crystal, symmetry, case, method, remark, highest optical phonon frequency at Γ [cm^-1]
PtSe4Sn, -, "nanosheet, +2% biaxial strain in its plane", DFT (r2SCAN), without LO-TO splitting, 230
SnSi7C8, P3m1, -, MACE-MPA-0 (machine-learned potential), without LO-TO splitting, 853
fluorite-type nickel disilicide, -, -, DFT (LDA), without LO-TO splitting, 334
niobium(II) oxide, "Pm-3m, no. 221", +1% biaxial strain in the (001) plane, DFT-PBEsol, without LO-TO splitting, 513
FHfN, "F-43m, no. 216", -, DFT-PBEsol, without LO-TO splitting, 540
Cl6CsRbZr, "F-43m, no. 216", -, PET-OMAD-S (machine-learned potential), without LO-TO splitting, 316
AuCa2N, "Fm-3m, no. 225", -, DFT-PBE, without LO-TO splitting, 214
C2NbTi, "P4/mmm, no. 123", at 3 GPa, DFT-PBE, without LO-TO splitting, 604